First-principles data

| Compound | Symmetry | Case | Theory | Remark | Result |
|---|---|---|---|---|---|
| SrMgZnF6 | P-31c | interstitial H | r2SCAN with HSE06 band edges | - | (+/-) defect level above the top of the valence band 5.36 eV; (+/-) defect level below the bottom of the conduction band 2.50 eV |
| LaTaO4 | Cmc21 | - | DFT-r2SCAN | - | shortest Ta–O bond length 1.90 Å; shortest La–O bond length 2.39 Å |
| Mg0.938Cu0.062O | Fm-3m | random alloy | DFT-r2SCAN | - | alloy mixing energy E_mix 7.1 meV atom⁻¹; interaction parameter of mixing Ω_mix 0.243 eV per shared site; mass per unit volume 3.81 g/cm^3; excess volume relative to Vegard's law 0.2 % |
| Sr4Ga(CN2)N3 | P21/c | (100) surface, ending in N over C | DFT-r2SCAN | - | surface relaxation Δz of the outer N atoms (relative to the slab center, outward positive) -0.71 Å |
| monoclinic Bi2Ti2O7 | No. 12 | O self-interstitial (O_{i}) | r2SCAN with HSE06 band edges | further charges may be stable | luminescence band width at 300 K for capture of an electron by the defect with charge -1 0.70 eV |
| cubic BN | No. 216 | O substitutional on N (O_{N}) | PBE0 | - | (+/-) defect level above the top of the valence band 5.80 eV |
| Sr2Rh2GeSi | P4mm | - | r2SCAN+rVV10 | - | layer strain upon isolation from the bulk 0.0 %; layer-to-layer distance in the crystal 8.74 Å; shortest interlayer contact 4.45 Å |
| zinc-blende SiGe | F-43m | Sb on Si's site next to Sb on Si's site, an ordered alloy | DFT-r2SCAN | - | lowest energy found at a separation of 5.55 Å relative to the nearest-neighbor pair (charge state +2) -0.10 eV |
| rock-salt GeTe(111) surface | - | terminated by half a plane of Ge over Te | r2SCAN+rVV10 | - | surface relaxation Δz of the outer Ge atoms (relative to the slab center, outward positive) -0.32 Å |
| cubic K4GeSe4 | No. 218 | vacant Se site (Va_{Se}), 24i site at (0.1, 0.35, 0.61) | DD-RSH-CAM | further charges may be stable | (2+/+) defect level above the top of the valence band 1.50 eV; (2+/+) defect level below the bottom of the conduction band 2.93 eV; (+/0) defect level above the top of the valence band 2.01 eV; (+/0) defect level below the bottom of the conduction band 2.42 eV |
| 2H-MoS2 | No. 194 | Ga substitutional on Mo (Ga_{Mo}) | DFT-HSE06 | further charges may be stable | (0/-) defect level above the top of the valence band 0.34 eV; (0/-) defect level below the bottom of the conduction band 1.11 eV |
| kyanite (Al2SiO5) | P-1 | Al on Si's site, site 2i at 0.31 0.29 0.67 | DFT-HSE06 | further charges may be stable | zero-phonon line for electron capture in charge state 0 6.69 eV; lattice reorganization energy λ (e⁻ capture, initial q = 0) 1.53 eV; mean phonon energy of the q → q − 1 electron-capture transition with q = 0 76 meV; HR factor S, lower limit (e⁻ capture, charge state 0) 20.0; classical barrier for nonradiative electron capture in the 0 charge state 4.35 eV; PL peak position for radiative electron capture by the 0 charge state 5.16 eV |
| orthorhombic ordered Sb2Se1.5S1.5(010) surface | No. 26 | terminated by S over Sb, Se, Se and Sb | r2SCAN+rVV10 | - | surface relaxation Δz of the outer S atoms (relative to the slab center, outward positive) 0.14 Å |
| tetragonal CuBO2 | No. 122 | Be substitutional on B (Be_{B}) | r2SCAN with HSE06 band edges | further charges may be stable; Its formation energy is below zero at every Fermi level, so either the crystal takes up this defect in bulk, or a competing phase that would limit it isn't listed | (0/-) defect level above the top of the valence band 0.98 eV; (0/-) defect level below the bottom of the conduction band 1.93 eV |
| monoclinic Bi3InSn2Se8(100) surface | No. 12 | terminated by Sn over 2 Se, from the bulk band edges | DFT-HSE06 | - | EA 4.09 eV |
| hexagonal K6Na3GaSb4 | No. 194 | Na on the K site (Na_{K}) | r2SCAN+rVV10 with HSE06 band edges | - | (+/0) defect level above the top of the valence band 0.14 eV; (+/0) defect level below the bottom of the conduction band 1.24 eV |